Simulation summary

When rhombohedral Rb3CuSe2 (R-3c) is calculated with r2SCAN+rVV10, the electron effective mass in the ab plane is 0.44 m0 and the effective mass of electrons along the crystallographic c axis is 0.31 m0.
When C14H10CdO6 (P2/c) is calculated with r2SCAN+rVV10, the effective electron mass at 9° to the a* axis is 1.9 m0, the effective mass m_n* for electrons 9° away from the c axis is 4.0 m0 and the electron effective mass along [010] is 11 m0.